Compound, Symmetry, System, Theory, Remark, Result
cesium silver chromium fluoride (Cs2AgCrF6), No. 164, -, PBE+U, -, maximum atom-resolved spin moment 2.910 μ_B
intermetallic AuHg3, No. 221, -, rSCAN, -, V/N 22 Å3/atom
indium gallium aluminum nitride (InGaAl4N6), No. 8, (100)-plane biaxial strain: +0.8%, PBEsol, doubtful, mh* (harmonic average over directions) 0.880 m₀
HZO, No. 115, (001)-plane biaxial strain: -0.8%, HSE06@PBE, -, calculated VBM–CBM gap 6.3 eV
indium oxyfluoride, No. 70, strained +2.25% in shear between [100] and [010], PBEsol, -, lowest zone-center optical phonon frequency (negative if imaginary) -40.36 cm-1
NbTa3N4O4, No. 8, -, PBE, doubtful: it includes the strain energy of another functional's geometry, ΔHf -1.9 eV atom⁻¹
W4GaAlC2, P-6m2, -1% uniaxial strain along [0001], CHGNet 0.3.0 (machine-learned potential), -, energy relative to the unstrained structure 0.290 meV atom⁻¹; tension-positive uniaxial stress -0.676 GPa
Li2TaNbO6, P4/m, -, PBEsol, -, CBM effective mass 0.45 m₀